Computed values

With RPBE//rev-vdW-DF2, we obtain for the reaction 2 MoOCl4(g) + 3/2 Si2H6(g) → Mo(s) + MoO2Cl2(g) + 3 SiCl2(g) + 9/2 H2(g) (remark: this method missed its lab check, putting depositions too far uphill) an electronic energy change of the reaction, ΔE of 0.19 eV, a reaction free energy ΔG(T = 200 °C, pi = 1 bar for each gas) of -3.29 eV, a reaction free energy ΔG(T = 300 °C, pi = 1 bar for each gas) of -3.94 eV and a reaction free energy ΔG(T = 400 °C, pi = 1 bar for each gas) of -4.60 eV. With r2SCAN+rVV10//rev-vdW-DF2, we obtain for the reaction 4 AlH3(N(CH3)3)(g) + RuOF4(g) → Ru(s) + 4 AlF(g) + 4 N(CH3)3(g) + 5 H2(g) + H2O(g) (remark: this method missed its lab check, putting depositions too far uphill) an electronic energy change of the reaction, ΔE of -2.93 eV, a reaction free energy ΔG(T = 200 °C, pi = 1 bar for each gas) of -8.93 eV, a reaction free energy ΔG(T = 300 °C, pi = 1 bar for each gas) of -10.12 eV and a reaction free energy ΔG(T = 400 °C, pi = 1 bar for each gas) of -11.32 eV. With r2SCAN+rVV10//rev-vdW-DF2, we obtain for the reaction 1/2 [RhCl(CO)2]2(g) + 1/10 Si2H6(g) → Rh(s) + 1/5 SiCl2(g) + 2 CO(g) + 3/5 HCl(g) (remark: this method missed its lab check, putting depositions too far uphill) an electronic energy change of the reaction, ΔE of 1.75 eV, a reaction free energy ΔG(T = 200 °C, pi = 1 bar for each gas) of 0.16 eV, a reaction free energy ΔG(T = 300 °C, pi = 1 bar for each gas) of -0.15 eV and a reaction free energy ΔG(T = 400 °C, pi = 1 bar for each gas) of -0.45 eV.